Calculated properties

## GaGe2Sb (space group I-42d), neutral Ga-on-Ge antisite, 32-atom cell
DFT-HSE06 results
density of states within about 0.4 eV of the Fermi level: 0.116 states/eV per atom

## rhombohedral Cd2Mg2S3Te (space group R3m, rhombohedral)
DFT-HSE06 results
formation energy: -1.01 eV/atom

## Cs2CaCl2I2 (space group I4/mmm)
DD-r²SCANH results
calculated widest gap near the Fermi level: 7.016 eV
calculated gap between filled and empty levels: 7.016 eV

## monoclinic Sr4SbBr5 (space group C2/m, monoclinic)
DFT-HSE06 results
lattice constant a: 19.67 Å
lattice constant b: 4.650 Å
lattice constant c: 9.035 Å

## Pt2Cu13 (space group P-1), (001) surface, 10.9 Å film
rev-vdW-DF2 results
remark: doubtful: it includes the strain energy of another functional's geometry
surface energy: 1.79 J/m2

## orthorhombic Mo2TiGe6 (space group C222, orthorhombic), Va(Ge)⁰ defect (next to 5 Ge, 2 Mo and 3 Ti), 36-site supercell
DFT-r2SCAN results
mean outward shift of the defect site's first shell of neighbours: -0.063 Å
largest shift of a host atom: 0.233 Å

## Pt3MnO8, Cr(Pt) defect in a sheet, 1 out of 9
r²SCAN+rVV10 results
net spin moment of the cell: 11 μB
largest spin moment on one atom: 2.769 μB

## Y2Cu8AlGa3 (space group P-4m2)
DFT (LDA) results
density of states within about 0.4 eV of the Fermi level: 0.337 states/eV per atom